Be2ReO(OH)N2 (space group Pmn21) was studied in the RPA on parting layers (on PBEsol's orbitals, with r²SCAN+rVV10's spacing and relaxation), where its exfoliation energy in the random phase approximation equals 76.9 meV/Å^2.
Cd1 F2 H6 N2 (space group C2/m, monoclinic) was studied in the RPA on parting layers (on PBEsol's orbitals, with r²SCAN+D4's spacing and relaxation), where its exfoliation energy in the random phase approximation equals 53.6 meV/Å^2.
H4 Li2 O6 Te1 (space group C2/m, monoclinic) was studied in the RPA on parting layers (on PBEsol's orbitals, with r²SCAN+rVV10's spacing and relaxation), where its exfoliation energy in the random phase approximation equals 48.1 meV/Å^2.
Within the RPA on parting layers (on PBEsol's orbitals, with r²SCAN+D4's spacing and relaxation), Bi2 O1 S2 (space group P4/nmm, tetragonal) is found to have an exfoliation energy in the random phase approximation of 33.6 meV/Å^2.
Within the RPA on parting layers (on PBEsol's orbitals, with r²SCAN+rVV10's spacing and relaxation), H5 N8 O2 Re3 W2 (space group Cm, monoclinic) is found to have an exfoliation energy in the random phase approximation of 100.5 meV/Å^2.
Na2MoO2F4·H2O (space group P212121, orthorhombic) was studied in the RPA on parting layers (on PBEsol's orbitals, with r²SCAN+rVV10's spacing and relaxation), where its exfoliation energy in the random phase approximation equals 14.9 meV/Å^2.
Al1 Ca2 Cl1 O3 (space group P4/nmm, tetragonal) was studied in the RPA on parting layers (on PBEsol's orbitals, with r²SCAN+rVV10's spacing and relaxation), where its exfoliation energy in the random phase approximation equals 13.8 meV/Å^2.
LiSnP (space group R3m) was studied in the RPA on parting layers (on PBEsol's orbitals, with r²SCAN+rVV10's spacing and relaxation), where its exfoliation energy in the random phase approximation equals 48.3 meV/Å^2.
Within the RPA on parting layers (on PBEsol's orbitals, with r²SCAN+D4's spacing and relaxation), H1 Li1 O3 Zn2 (space group Cmc21, orthorhombic) is found to have an exfoliation energy in the random phase approximation of 19.5 meV/Å^2.
H3 I1 N1 Na1 (space group P21/m, monoclinic) was studied in the RPA on parting layers (on PBEsol's orbitals, with r²SCAN+rVV10's spacing and relaxation), where its exfoliation energy in the random phase approximation equals 8.1 meV/Å^2.
Within the RPA on parting layers (on PBEsol's orbitals, with r²SCAN+D4's spacing and relaxation), Al1 Cu1 P2 Se6 (space group R3, rhombohedral) is found to have an exfoliation energy in the random phase approximation of 15.8 meV/Å^2.
Within the RPA on parting layers (on PBEsol's orbitals, with r²SCAN+D4's spacing and relaxation), Al1 H3 Mo3 N8 O1 Si2 (space group Cm, monoclinic) is found to have an exfoliation energy in the random phase approximation of 84.2 meV/Å^2.
VO2(IO3) (space group P2) was studied in the RPA on parting layers (on PBEsol's orbitals, with r²SCAN+D4's spacing and relaxation), where its exfoliation energy in the random phase approximation equals 32.1 meV/Å^2.
LiSnN (space group P63mc) was studied in the RPA on parting layers (on PBEsol's orbitals, with r²SCAN+rVV10's spacing and relaxation), where its exfoliation energy in the random phase approximation equals 60.8 meV/Å^2.
Within the RPA on parting layers (on PBEsol's orbitals, with r²SCAN+rVV10's spacing and relaxation), α-Bi2Se3 is found to have an exfoliation energy in the random phase approximation of 18.6 meV/Å^2.
Within the RPA on parting layers (on PBEsol's orbitals, with r²SCAN+D4's spacing and relaxation), Bi3 Cl7 S1 (space group P3m1, trigonal) is found to have an exfoliation energy in the random phase approximation of 9.9 meV/Å^2.
Within the RPA on parting layers (on PBEsol's orbitals, with r²SCAN+rVV10's spacing and relaxation), H2 N3 O1 Re1 W1 (space group Pm, monoclinic) is found to have an exfoliation energy in the random phase approximation of 93.5 meV/Å^2.
Within the RPA on parting layers (on PBEsol's orbitals, with r²SCAN+D4's spacing and relaxation), Bi1 Cl1 Hg1 O2 (space group P21/m, monoclinic) is found to have an exfoliation energy in the random phase approximation of 35.0 meV/Å^2.
Within the RPA on parting layers (on PBEsol's orbitals, with r²SCAN+rVV10's spacing and relaxation), Cl1 F2 Sn1 (space group Cm, monoclinic) is found to have an exfoliation energy in the random phase approximation of 21.8 meV/Å^2.
Within the RPA on parting layers (on PBEsol's orbitals, with optB86b-vdW's spacing and relaxation), GeS (space group P63mc) is found to have an exfoliation energy in the random phase approximation of 22.3 meV/Å^2.
Within the RPA on parting layers (on PBEsol's orbitals, with r²SCAN+D4's spacing and relaxation), Cd1 F1 H1 O1 (space group R3m, rhombohedral) is found to have an exfoliation energy in the random phase approximation of 39.9 meV/Å^2.
O4 Sb1 V1 (space group C2/c, monoclinic) was studied in the RPA on parting layers (on PBEsol's orbitals, with r²SCAN+D4's spacing and relaxation), where its exfoliation energy in the random phase approximation equals 30.1 meV/Å^2.
Within the RPA on parting layers (on PBEsol's orbitals, with r²SCAN+D4's spacing and relaxation), Al2 Cu1 H1 O4 (space group P21/m, monoclinic) is found to have an exfoliation energy in the random phase approximation of 84.3 meV/Å^2.
ordered GeSe0.5S0.5 (space group P21/m, monoclinic) was studied in the RPA on parting layers (on PBEsol's orbitals, with optB86b-vdW's spacing and relaxation), where its exfoliation energy in the random phase approximation equals 29.9 meV/Å^2.